DFT results

1. orthorhombic InAuSr (Pnma): r2SCAN field gradient Vzz (Sr) 3.08 ×10²¹ V/m², field gradient's asymmetry (Sr) 0.06, quadrupole coupling size (Sr) 22.7 MHz, highest NQR line (Sr) 3.79 MHz, field gradient Vzz (In) 5.67 ×10²¹ V/m², field gradient's asymmetry (In) 0.99
2. tetragonal IrRuYSi$_2$ (I$\bar{4}$m2): r2SCAN interband ε2 (0.5 eV) 11, interband ε2 (0.75 eV) 24, interband ε2 (1 eV) 26, interband ε2 (1.25 eV) 13, interband ε2 (1.5 eV) 9.4, interband ε2 (2 eV) 15